DFT results

PBEsol gives polar orthorhombic (Pca21) Hf0.5Zr0.5O2 with Ge on 6.25% of the cation sites ((111) film at +1% biaxial strain, one quasi-random Hf15Zr15Ge2O64 cell, uniform polarization reversal with oxygen crossing the cation planes, through Pbcm) (remark: the same calculation in r2SCAN+rVV10 missed its lab check; real films switch at far lower fields) an E_c,int from the path's maximum slope, forward direction of 17.3 MV/cm and an intrinsic coercive field for backward switching, from the steepest slope of the energy path of 19.3 MV/cm. r2SCAN predicts that Ni-substituted polar orthorhombic HfO₂ with Ni on 3.12% of cation sites and 1.56% of the O sites vacant to compensate it (stress-free cell, one SQS of composition Hf₃₁NiO₆₃, uniform +P to -P reversal, polar ↔ spacer layers) (remark: the same calculation in r2SCAN+rVV10 missed its lab check; another path to the same state is lower; real films switch at far lower fields) has an E_c,int from the path's maximum slope, forward direction of 18.6 MV/cm and an intrinsic coercive field for backward switching, from the steepest slope of the energy path of 14.4 MV/cm. r²SCAN+rVV10 predicts that Pca2₁ ZrO₂ with 6.25% Ce on the cation sites ((111)-oriented film at -2% epitaxial strain, biaxial, one Zr₃₀Ce₂O₆₄ special quasirandom structure, uniform switching through the t-phase) (remark: this method missed its lab check; real films switch at far lower fields) has an E_c,int from the path's maximum slope, forward direction of 7.8 MV/cm and an intrinsic coercive field for backward switching, from the steepest slope of the energy path of 7.1 MV/cm. PBEsol gives polar orthorhombic (Pca21) ZrO2 with Ge on 6.25% of the cation sites ((001) film at 0% biaxial strain, one quasi-random Zr30Ge2O64 cell, uniform polarization reversal through the tetragonal structure) (remark: the same calculation in r2SCAN+rVV10 missed its lab check; real films switch at far lower fields) an E_c,int from the path's maximum slope, forward direction of 7.4 MV/cm and an intrinsic coercive field for backward switching, from the steepest slope of the energy path of 6.1 MV/cm. r²SCAN+rVV10 predicts that Si-doped polar orthorhombic (Pca2_1) HfO₂ with Si on 3.12% of the cation sites and uncompensated vacancies on 1.56% of the O sites (zero stress, one Hf₃₁SiO₆₃ SQS supercell, coherent switching, oxygen moving across the cation planes, Pbcm pathway) (remark: this method missed its lab check; real films switch at far lower fields) has an E_c,int from the path's maximum slope, forward direction of 18.3 MV/cm and an intrinsic coercive field for backward switching, from the steepest slope of the energy path of 20.2 MV/cm. PBEsol gives Sb-substituted polar orthorhombic ZrO₂ with Sb on 6.25% of cation sites and 1.56% of the O sites vacant to compensate it (zero stress, one Zr₃₀Sb₂O₆₃ SQS supercell, coherent switching, oxygen moving across the cation planes, Pbcm pathway) (remark: the same calculation in r2SCAN+rVV10 missed its lab check; real films switch at far lower fields) an E_c,int from the path's maximum slope, forward direction of 13.6 MV/cm and an intrinsic coercive field for backward switching, from the steepest slope of the energy path of 14.7 MV/cm. r2SCAN predicts that polar orthorhombic (Pca21) ZrO2 with Y on 3.12% of the cation sites and F on 1.56% of the anion sites (stress-free, one quasi-random Zr31YO63F cell, uniform polarization reversal with the polar and spacer layers swapping roles) (remark: the same calculation in r2SCAN+rVV10 missed its lab check; real films switch at far lower fields) has an E_c,int from the path's maximum slope, forward direction of 9.9 MV/cm and an intrinsic coercive field for backward switching, from the steepest slope of the energy path of 8.4 MV/cm. LDA gives polar orthorhombic Hf₀.₅Zr₀.₅O₂ (space group Pca2_1) with 3.12% of the cations replaced by In and 3.12% by Ta (stress-free cell, one SQS of composition Hf₁₅Zr₁₅InTaO₆₄, uniform +P to -P reversal, polar ↔ spacer layers) (remark: the same calculation in r2SCAN+rVV10 missed its lab check; another path to the same state is lower; real films switch at far lower fields) an E_c,int from the path's maximum slope, forward direction of 19.4 MV/cm and an intrinsic coercive field for backward switching, from the steepest slope of the energy path of 19.4 MV/cm. LDA gives polar orthorhombic (Pca21) HfO2 ((011) film at -3% biaxial strain, uniform polarization reversal through the tetragonal structure) (remark: the same calculation in r2SCAN+rVV10 missed its lab check; real films switch at far lower fields) an E_c,int from the path's maximum slope, forward direction of 16.8 MV/cm and an intrinsic coercive field for backward switching, from the steepest slope of the energy path of 16.8 MV/cm. r²SCAN+rVV10 predicts that polar orthorhombic HfO₂ (space group Pca2_1) with 6.25% of the cations replaced by Sc and 6.25% by Ta (stress-free cell, one SQS of composition Hf₂₈Sc₂Ta₂O₆₄, uniform +P to -P reversal, polar ↔ spacer layers) (remark: this method missed its lab check; real films switch at far lower fields) has an E_c,int from the path's maximum slope, forward direction of 16.0 MV/cm and an intrinsic coercive field for backward switching, from the steepest slope of the energy path of 15.6 MV/cm. PBEsol predicts that wurtzite GaN co-doped with Ca (16.7% of cation sites) and Hf (16.7% of cation sites) (zero stress, single Ga₃₂Ca₈Hf₈N₄₈ SQS, homogeneous polarization switching via the nonpolar h-BN-like phase) (remark: the same calculation in r2SCAN+rVV10 missed its lab check; real films switch at far lower fields) has an E_c,int from the path's maximum slope, forward direction of 20.3 MV/cm and an intrinsic coercive field for backward switching, from the steepest slope of the energy path of 20.5 MV/cm. r2SCAN gives Ca-substituted polar orthorhombic HfO₂ with Ca on 3.12% of cation sites and 1.56% of the O sites vacant to compensate it (film orientation (111), biaxial strain +2%, one Hf₃₁CaO₆₃ SQS, switching path: uniform, polar ↔ spacer layer swap) (remark: the same calculation in r2SCAN+rVV10 missed its lab check; another path to the same state is lower; real films switch at far lower fields) an E_c,int from the path's maximum slope, forward direction of 10.5 MV/cm and an intrinsic coercive field for backward switching, from the steepest slope of the energy path of 9.3 MV/cm. LDA gives Mg-substituted polar orthorhombic HfO₂ with Mg on 3.12% of cation sites and 1.56% of the O sites vacant to compensate it (ε = 0% (biaxial), (111) film, Hf₃₁MgO₆₃ SQS supercell, uniform P reversal, oxygen moving across the cation planes via a Pbcm structure) (remark: the same calculation in r2SCAN+rVV10 missed its lab check; real films switch at far lower fields) an E_c,int from the path's maximum slope, forward direction of 19.5 MV/cm and an intrinsic coercive field for backward switching, from the steepest slope of the energy path of 18.2 MV/cm. LDA predicts that Ge-doped polar orthorhombic (Pca2_1) Hf₀.₅Zr₀.₅O₂ with Ge on 6.25% of the cation sites and uncompensated vacancies on 3.12% of the O sites (zero stress, one Hf₁₅Zr₁₅Ge₂O₆₂ SQS supercell, coherent switching, oxygen moving across the cation planes, Pbcm pathway) (remark: the same calculation in r2SCAN+rVV10 missed its lab check; real films switch at far lower fields) has an E_c,int from the path's maximum slope, forward direction of 15.9 MV/cm and an intrinsic coercive field for backward switching, from the steepest slope of the energy path of 16.1 MV/cm. PBEsol predicts that wurtzite Al0.75Sc0.25N with La on 16.7% of the cation sites ((0001) film at +1% biaxial strain, one quasi-random Al28Sc12La8N48 cell, uniform polarization reversal through the layered hexagonal structure) (remark: the same calculation in r2SCAN+rVV10 missed its lab check; real films switch at far lower fields) has an E_c,int from the path's maximum slope, forward direction of 19.9 MV/cm and an intrinsic coercive field for backward switching, from the steepest slope of the energy path of 21.5 MV/cm. PBEsol predicts that wurtzite GaN with 50% Sc on the cation sublattice (biaxially strained (-3%) (0001) film, single Ga₂₄Sc₂₄N₄₈ SQS, coherent polarization reversal through the layered hexagonal phase) (remark: the same calculation in r2SCAN+rVV10 missed its lab check; real films switch at far lower fields) has an E_c,int from the path's maximum slope, forward direction of 26.3 MV/cm and an intrinsic coercive field for backward switching, from the steepest slope of the energy path of 25.6 MV/cm.